First-principles data

bare W(110), isopropoxodimethylaluminium adsorbed on a full inhibitor layer of butanethiol (bound by BuSH → C4H9S* + ½ H2; 6.1 per nm²), 1.48 nm² cell by r2SCAN+rVV10 → minimum molecule–inhibitor H–H distance 2.27 Å, Al height of the precursor above the pristine layer's top heavy atom 3.0 Å, net molecular charge in the adsorbed state (Bader partitioning) 0.00 e
bare Ru(0001), bis(cyclopentadienyl)cobalt adsorbed on a full inhibitor layer of bis(dimethylamino)dimethylsilane (bound by SiMe2(NMe2)2 → SiC6H17N2* + ½ H2; 1.9 per nm²), 1.57 nm² cell by r2SCAN+rVV10 → minimum molecule–inhibitor H–H distance 2.22 Å, Co height of the precursor above the pristine layer's top heavy atom 1.3 Å, net molecular charge in the adsorbed state (Bader partitioning) 0.02 e